[RPBE on r2SCAN geometries] NiAl [Pm-3m, cubic], vacancy-mediated La diffusion, replacing nickel, with a nickel-site vacancy as its partner (remark: not checked against measurements; activation energies built on it missed their lab check): migration barrier in all three dimensions = 2.32 eV, peak energy of the highest impurity–vacancy exchange step, measured from the most strongly bound impurity–vacancy pair = 2.32 eV
[PBEsol on r2SCAN geometries] HfC [Fm-3m, cubic], diffusion of interstitial Li (remark: not checked against measurements): migration barrier in all three dimensions = 1.61 eV, highest saddle-point energy along the Li diffusion path relative to bulk Li = 5.24 eV
[PBEsol on r2SCAN geometries] Ni2Si [Pnma, orthorhombic], vacancy-mediated Zn diffusion, Ni sublattice, paired with V_Ni, lattice parameters b < a < c (remark: not checked against measurements; activation energies built on it missed their lab check): migration energy along [010] = 1.30 eV, E_m (3D), upper bound = 1.50 eV, peak energy of the highest impurity–vacancy exchange step, measured from the most strongly bound impurity–vacancy pair = 1.22 eV
[optB86b-vdW on r2SCAN geometries] IrSi [Pnma], Na migration by the vacancy mechanism, on Si's site, paired with a vacancy of Si, axes b < a < c (remark: not checked against measurements; an upper bound; activation energies built on it missed their lab check): migration energy along [010] = 1.97 eV, upper estimate of the hopping barrier for two-dimensional migration within the (001) plane = 2.34 eV, E_m (3D), upper bound = 2.56 eV, peak energy of the highest impurity–vacancy exchange step, measured from the most strongly bound impurity–vacancy pair = 0.78 eV
[RPBE on r2SCAN geometries] Pd2Si [P-62m, hexagonal], diffusion of interstitial Ti (remark: not checked against measurements): migration energy along [001] = 2.19 eV, E_m (3D), upper bound = 3.32 eV, highest saddle-point energy along the Ti diffusion path relative to bulk Ti = 2.24 eV
[DFT-r2SCAN] diffusion of the F interstitial or interstitialcy along the (11-21) twin boundary in WC-type TaN (remark: not checked against measurements): migration barrier along [1-100] = 1.87 eV, migration barrier along [11-2-6] = 1.98 eV, migration barrier along the easiest direction, referenced to bulk = -1.99 eV, migration barrier in the easiest direction minus the bulk's, plus the segregation energy = -3.10 eV
[optB86b-vdW on r2SCAN geometries] TiSi [Pnma, orthorhombic], vacancy-mediated La diffusion, substituting for Si, with an Si vacancy partner, cell setting b < c < a (remark: not checked against measurements; activation energies built on it missed their lab check): migration energy along [010] = 2.97 eV, upper estimate of the hopping barrier for two-dimensional migration within the (100) plane = 4.51 eV, E_m (3D), upper bound = 4.56 eV, peak energy of the highest impurity–vacancy exchange step, measured from the most strongly bound impurity–vacancy pair = 2.97 eV
[DFT-HSE06] argutite (GeO2), diffusion of interstitial S, path: the lowest for long-range travel along one line, charge +2 (remark: not checked against measurements): migration energy ΔE_m = 2.39 eV
[RPBE on r2SCAN geometries] MoP [P-6m2, hexagonal], diffusion of interstitial Li (remark: not checked against measurements): migration energy along [001] = 2.08 eV, E_m (3D), upper bound = 3.08 eV, highest saddle-point energy along the Li diffusion path relative to bulk Li = 3.96 eV
[DFT-HSE06] zinc-blende ZnS [F-43m], Mg migration by the interstitial mechanism, path: the lowest for long-range travel, charge +2 (remark: not checked against measurements): migration energy ΔE_m = 0.92 eV
[DFT-HSE06] cubic Sc2O3 [Ia-3, cubic], diffusion of Sc-site Sn via Sc vacancies, path: the lowest for long-range travel, charge -2 (remark: not checked against measurements): migration energy ΔE_m = 2.89 eV
[DFT-PBEsol] diffusion of the interstitial N along the coincidence interface of RuAl(110) with N-terminated TiN(111), periodic interface cell with 13:21 surface cells, 11.3° between the lattices, TiN strain 1.7% × -1.2% (remark: the same calculation in r2SCAN missed its lab check; an idealized interface): migration barrier along [001] = 1.87 eV, migration barrier along [1-10] = 1.87 eV, migration barrier along the easiest direction, referenced to bulk = 0.07 eV, migration barrier in the easiest direction minus the bulk's, plus the segregation energy = -0.18 eV
[optB86b-vdW on r2SCAN geometries] IrAl [Pm-3m], Nb migration by the vacancy mechanism, on Al's site, paired with a vacancy of Al (remark: not checked against measurements; activation energies built on it missed their lab check): migration barrier in all three dimensions = 3.37 eV, peak energy of the highest impurity–vacancy exchange step, measured from the most strongly bound impurity–vacancy pair = 3.37 eV
[RPBE on r2SCAN geometries] Ru2Al3 [I4/mmm, tetragonal], vacancy-mediated Fe diffusion, replacing aluminum, with an aluminum-site vacancy as its partner (remark: not checked against measurements; an upper bound; activation energies built on it missed their lab check): activation energy for migration within the (001) plane = 0.78 eV, E_m (3D), upper bound = 2.91 eV, peak energy of the highest impurity–vacancy exchange step, measured from the most strongly bound impurity–vacancy pair = 0.55 eV
[optB86b-vdW on r2SCAN geometries] Ni2Al3 [P-3m1, trigonal], vacancy-mediated Si diffusion, replacing nickel, with a nickel-site vacancy as its partner (remark: not checked against measurements; the whole cell distorts, so it may depend on the cell's size; an upper bound; activation energies built on it missed their lab check): migration barrier in all three dimensions = 2.67 eV, peak energy of the highest impurity–vacancy exchange step, measured from the most strongly bound impurity–vacancy pair = 1.46 eV
[DFT-r2SCAN] Ti [P63/mmc, hexagonal], vacancy-mediated Ca diffusion, replacing titanium, with a titanium-site vacancy as its partner (remark: not checked against measurements; a structure wasn't relaxed in its final electronic state): migration barrier in all three dimensions = 0.88 eV, peak energy of the highest impurity–vacancy exchange step, measured from the most strongly bound impurity–vacancy pair = 0.88 eV, solute–vacancy binding energy (positive = attractive) = 0.70 eV